DFT results

Task: estimate the HSE result for CH2 on Se's site in free-standing monolayer 2H-WSe2 (remark: not checked against measurements).
Answer: formation energy when neutral (from graphite, H2 gas and solid Se) 1.83 eV

Q: What does ωB97M-V/C-PCM//B3LYP-D4 give for the ethylenediamine-assisted hydrolysis of the Si–Si bond in the silicon cluster model Si(SiH3)2(OH)-SiH3 in aqueous solution (3 extra explicit H2O, [etchant] = 1 M, associative pathway) (remark: this method missed its lab check)?
A: The ΔG of the reactant complex vs. separated reactants (25 °C) is 4.9 kJ mol⁻¹, the G_rel of the Si–O bond-forming, H-transfer transition state TS1 (25 °C, zero at separated reactants) is 42.0 kJ mol⁻¹, the Gibbs free energy of the first intermediate (adduct) relative to the separated reactants at 25 °C is 27.7 kJ mol⁻¹, the Gibbs free energy of TS2 (Si–Si cleavage and H transfer) relative to the separated reactants at 25 °C is 49.0 kJ mol⁻¹, the free energy of intermediate 2, with the bond cleaved and a new group on the centre, relative to the isolated reactants at 25 °C is 23.8 kJ mol⁻¹ and the Gibbs free energy change at 25 °C from the isolated reactants to the third transition state (transfer of hydrogen) is 38.0 kJ mol⁻¹.

Q: What does a collision-limit estimate on ωB97M-V//PBE0-D3(BJ) give for the gas-phase reaction Ti(SiH3)Cl3 → TiCl3 + SiH3 (remark: not checked against measurements)?
A: The log10 of an upper bound on the high-pressure rate constant in s⁻¹ at 200 °C is 1.0, the log10 of an upper bound on the high-pressure rate constant in s⁻¹ at 300 °C is 3.9 and the log10 of an upper bound on the high-pressure rate constant in s⁻¹ at 400 °C is 6.0.

Q: What does DD-RSH-CAM give for a Be atom occupying a B lattice site in BN in F-43m, No. 216 (remark: this method missed its lab check on levels)?
A: The free-to-bound emission linewidth at 300 K (electron capture in charge state 0) is 0.67 eV.

Task: estimate the non-spin-polarized r2SCAN+rVV10//rev-vdW-DF2 in VASP result for the dissociation of adsorbed CH4 into adsorbed CH3 and H on Ru(10-11) (remark: the same calculation in rev-vdW-DF2 missed its lab check; these minima needn't be the lowest).
Answer: forward activation energy from the local minimum immediately preceding the transition state 0.572 eV and reverse barrier from the local minimum just after the transition state 1.325 eV

Task: estimate the optB88-vdW//r2SCAN+rVV10 result for the reaction O-H* + GeCl4 → O-GeCl3* + HCl on amorphous SiO2 with a methylated surface, used as a model of SiOCH, having 2.8 Si-CH3 and 1.4 OH per square nanometer (lateral cell area: 1.45 nm²) (remark: not checked against measurements; one patch of a glass that a learned potential made; the slab may have a lower form).
Answer: reaction energy with the products still adsorbed, referenced to the separated reactants -0.39 eV, ΔE_rxn (separated reactants → separated products) -0.03 eV and product desorption energy 0.36 eV

Task: estimate the r²SCAN result for N on O's site in a stack of monoclinic HfO2(001) between TiN(111) electrodes (1.1 Å from the electrode's outer plane at interface 1, at a site bonded to 2 Hf + 1 Ti, 6.3×10¹³ per cm²) (remark: one site in one model; the defect moves or rebonds away from this site).
Answer: number of electrons transferred from the defect to the electrode (Bader) -0.91, minimum bond length at the N atom (N–Ti bond) 1.93 Å and Bader effective charge of the N atom (negative = electrons gained) -1.77 e

Task: estimate the r2SCAN-D4//ωB97X-D3(BJ) result for the gas-phase ion-pair formation e⁻ + SiMe2(OEt)2 → SiMe(OEt)2⁺ + CH3⁻ + e⁻ (remark: not checked against measurements).
Answer: thermodynamic threshold (T = 0 K) 9.72 eV